CsCl-type rhodium aluminide, (111) biaxial strain, ε = -2% / DFT (LDA) / lowest optical phonon frequency at Γ (imaginary shown as negative): 275.6 cm⁻¹
NbNi$_{2}$Al in P6$_{3}$/mmc, no. 194 / SevenNet-0 (machine-learned potential) / lowest optical phonon frequency at Γ (imaginary shown as negative): 71.19 cm⁻¹
Cs$_{2}$CuAuCl$_{6}$ in I4/mmm, no. 139 / DFT-PBEsol / lowest optical phonon frequency at Γ (imaginary shown as negative): 44.33 cm⁻¹
Au$_{2}$HgGeS$_{2}$Te$_{2}$ in C2, no. 5, with the lattice vectors of Ag$_{2}$HgGeS$_{2}$Te$_{2}$ / DFT-PBEsol / lowest optical phonon frequency at Γ (imaginary shown as negative): 15.93 cm⁻¹
Ir$_{4}$Mg$_{3}$In$_{5}$ in P$\bar{4}$3m, no. 215 / PET-OMat-S (machine-learned potential) / lowest optical phonon frequency at Γ (imaginary shown as negative): 62.25 cm⁻¹
ScPd$_{2}$Ag in P4/mmm, no. 123 / DFT-PBEsol / lowest optical phonon frequency at Γ (imaginary shown as negative): 132.2 cm⁻¹ / basal-plane ρ$_{e}$-ph at 300 K: 13.26 μΩ-cm / phonon-limited resistivity along the c axis at 300 K: 13.22 μΩ-cm / electron-phonon interaction constant lambda: 0.070 / electron mean free path at 300 K: 50.10 nm
TiMnRhPb in F$\bar{4}$3m, no. 216 / HSEsol / lowest optical phonon frequency at Γ (imaginary shown as negative): 192.1 cm⁻¹
LiCu$_{3}$ in Pm$\bar{3}$m, no. 221 / DFT-PBEsol / lowest optical phonon frequency at Γ (imaginary shown as negative): 174.4 cm⁻¹
LaAgCdSb$_{2}$ in P3m1, no. 156, at p = 1 GPa / DFT (r2SCAN) / lowest optical phonon frequency at Γ (imaginary shown as negative): 43.78 cm⁻¹
HfAuAl in P$\bar{6}$m2, no. 187 / GAM / lowest optical phonon frequency at Γ (imaginary shown as negative): 82.08 cm⁻¹
Sc2O in P-3m1 / DFT-PBEsol / lowest optical phonon frequency at Γ (imaginary shown as negative): 190.8 cm⁻¹
NiC$_{2}$N$_{2}$SeS in Cm, no. 8, uniaxial strain ε = -1.5% along [010] / r2SCAN+rVV10 / lowest optical phonon frequency at Γ (imaginary shown as negative): 116.1 cm⁻¹
KSnFI2 in P21/m / HSE06+D3(BJ) / lowest optical phonon frequency at Γ (imaginary shown as negative): 42.18 cm⁻¹
RuNi2Ag in R-3m, on the lattice of CoNi2Ag / DFT (r2SCAN) / lowest optical phonon frequency at Γ (imaginary shown as negative): 71.79 cm⁻¹
ScCuSnS$_{3}$ in Ama2, no. 40 / PET-OMat-S (machine-learned potential) / lowest optical phonon frequency at Γ (imaginary shown as negative): 47.91 cm⁻¹
AgInSn in P4$_{2}$/mmc, no. 131 / DFT (LDA) / lowest optical phonon frequency at Γ (imaginary shown as negative): 47.17 cm⁻¹
trifluorosilane in Cmc2$_{1}$, no. 36, at p = 4.5 GPa / rVV10 / lowest optical phonon frequency at Γ (imaginary shown as negative): 77.39 cm⁻¹
Mg$_{2}$GeSe$_{4}$ in Fd$\bar{3}$m, no. 227, at p = 1.5 GPa / PET-OMAD-S (machine-learned potential) / lowest optical phonon frequency at Γ (imaginary shown as negative): 49.94 cm⁻¹
Sc4Se5S in Pm / PET-MAD-S 1.6 (machine-learned potential) / lowest optical phonon frequency at Γ (imaginary shown as negative): 65.26 cm⁻¹
Fe3Se in Cmcm / DFT (r2SCAN) / lowest optical phonon frequency at Γ (imaginary shown as negative): 86.01 cm⁻¹
Ti$_{3}$TeO$_{5}$ in P31m, no. 157 / GFN1-xTB (tight binding) (remark: doubtful: it relaxed to a cell whose proportions differ from the given one's by over 8%) / lowest optical phonon frequency at Γ (imaginary shown as negative): -84.37 cm⁻¹
In$_{4}$AsP$_{3}$ in Pm$\bar{3}$m, no. 221, uniaxial strain ε = -1% along [110] / DFT-PBEsol / lowest optical phonon frequency at Γ (imaginary shown as negative): 37.05 cm⁻¹
AlInSbBi in Pmm2, no. 25, (010) biaxial strain, ε = -0.8% / PET-OMAD-S+D3(BJ) (machine-learned potential) / lowest optical phonon frequency at Γ (imaginary shown as negative): 32.95 cm⁻¹
In4P2AsSb in P3m1 / DFT (r2SCAN) / lowest optical phonon frequency at Γ (imaginary shown as negative): 32.08 cm⁻¹